Simulation summary

Calculations on As_{Ta} in Aurivillius-phase strontium bismuth tantalum oxide (Cmc2₁) (chemical potentials referenced to the elemental phases) with r2SCAN with HSE06 band edges (remark: not checked against measurements) yield a formation energy for EF in the middle of the band gap of 7.00 eV and a thermodynamically stable charge state at EF = E_VBM + Eg/2 of 0.00 e.
With rev-vdW-DF2 with HSE06 band edges, we obtain for I_{Se} in monoclinic diarsenic triselenide (C2/m) (at the 4i position with 3 As nearest neighbours, average bond length 2.58 Å, with elemental reservoirs) (remark: not converged with the cell's size; not checked against measurements) a formation energy for EF in the middle of the band gap of 0.16 eV and a thermodynamically stable charge state at EF = E_VBM + Eg/2 of 1 e.
With HSE, we obtain for Cd_{Si} in zircon-type hafnium(IV) silicate (chemical potentials referenced to the elemental phases) (remark: not checked against measurements) a formation energy for EF in the middle of the band gap of 8.89 eV, a thermodynamically stable charge state at EF = E_VBM + Eg/2 of -2 e, a defect formation energy ΔHD,q (q = +2, EF = EV) of 9.03 eV, a defect formation energy ΔHD,q (q = +1, EF = EV) of 9.90 eV, a defect formation energy ΔHD,q (q = -1, EF = EV) of 14.03 eV and a defect formation energy ΔHD,q (q = -2, EF = EV) of 16.13 eV.
With rev-vdW-DF2 with HSE06 band edges, we obtain for Li_{Pb} in orthorhombic lead(II) zirconate (4g Wyckoff position, first shell of 4 oxygen atoms at an average distance of 2.50 Å, atoms exchanged with pure elemental reservoirs) (remark: not checked against measurements) a formation energy for EF in the middle of the band gap of -1.19 eV and a thermodynamically stable charge state at EF = E_VBM + Eg/2 of -1 e.
Calculations on Ba_{Al} in monoclinic ordered Sc₀.₁₂₅Al₀.₈₇₅N (Cm) (atomically ordered alloy, substitution at the 2a Wyckoff site, 4 neighbouring N atoms, average site–N distance 1.91 Å, atoms exchanged with the pure elements) with r2SCAN with HSE06 band edges (remark: not converged with the cell's size; not checked against measurements) yield a formation energy for EF in the middle of the band gap of 5.62 eV and a thermodynamically stable charge state at EF = E_VBM + Eg/2 of -1 e.
Calculations on Bi_{P} in tetragonal ordered In₀.₅Al₀.₅P (P4̄m2) (chemical potentials referenced to the elemental phases) with r2SCAN with HSE06 band edges (remark: not checked against measurements) yield a formation energy for EF in the middle of the band gap of 1.77 eV and a thermodynamically stable charge state at EF = E_VBM + Eg/2 of 0.00 e.
Calculations on Bᵢ in cubic ordered Ga₀.₈₇₅Al₀.₁₂₅As (F4̄3m) (ordered compound, μi set to the pure elements) with r2SCAN with HSE06 band edges (remark: a lower state may be missing; not checked against measurements) yield a formation energy for EF in the middle of the band gap of 3.96 eV and a thermodynamically stable charge state at EF = E_VBM + Eg/2 of 1 e.
Calculations on Fᵢ in clausthalite (lead monoselenide) (chemical potentials referenced to the elemental phases) with HSE (remark: a lower state may be missing; not checked against measurements) yield a formation energy for EF in the middle of the band gap of -2.19 eV, a thermodynamically stable charge state at EF = E_VBM + Eg/2 of -1 e and a defect formation energy ΔHD,q (q = -1, EF = EV) of -1.83 eV.